(11-20) AlCScTe surface (R3m), 7.6 Å thick by PBEsol -> surface formation energy 0.73 J/m²
fcc Y by r2SCAN -> B<sub>0</sub> 38 GPa; vs measured: Y (hexagonal, P63/mmc): bulk modulus 41.6 GPa (single crystal, 75 K, Reuss value from single-crystal elastic constants)
NaO<sub>12</sub>RbTa<sub>4</sub> (F-43m) by MACE-MPA-0 (machine-learned potential) (remark: doubtful: the cell and its end members may not have kept one structure) -> alloy formation enthalpy from the Fd-3m parent compounds RbTa<sub>2</sub>O<sub>6</sub> and NaTa<sub>2</sub>O<sub>6</sub> 2.897 meV/atom
PtTe<sub>2</sub>, P atom occupying a Te lattice site in a sheet, 12.5% P substitution by r2SCAN (remark: doubtful) -> conduction band minimum below the vacuum level 4.70 eV
CoFe<sub>2</sub>Ni (P4/mmm), Cu atom occupying a Co lattice site, 12.5% Cu substitution by PBE -> cell parameter a 2.923 Å, lattice constant c 5.414 Å, mean dopant–neighbour distance over the 14 closest atoms 2.640 Å, volumetric strain based on volume per atom 0.299 %
hcp In (P63/mmc), V substituting for In, 1 in 36 by PBE -> energy of substitution 1.52 eV
(11-20) C<sub>4</sub>Ti<sub>3</sub>W surface (R-3m), 6.1 Å thick by MACE-MPA-0 (machine-learned potential) -> surface formation energy 3.12 J/m²
HfZr2S6 (P-3m1) by r2SCAN -> cell volume per atom 19.5 Å3/atom